| Crystal | Space group | System | Method | Result |
|---|---|---|---|---|
| In2BP3 | No. 119 | (001) plane strained biaxially by -1.5% | PET-MAD-S 1.6 (machine-learned potential) | V/N 20.0 Å3/atom |
| Ir2CuZn | No. 99 | uniaxially strained by +1.5% along [100], zero transverse strain | PBEsol | D(E) averaged from about 0.2 eV below to about 0.2 eV above EF 0.748 states/eV per atom; ⟨vF⟩ 3.492 10⁵ m/s; strain energy 3.834 meV/atom; uniaxial stress (+ tensile, − compressive) 5.886 GPa |
| Sc2Hf2BiSb | No. 107 | - | rVV10 | D(E) averaged from about 0.2 eV below to about 0.2 eV above EF 0.958 states/eV per atom |
| Fe3TiSi2 | No. 164 | - | RPA@r²SCAN | alloy formation enthalpy from the Pm-3m parent compounds FeSi and FeTi -208.9 meV/atom |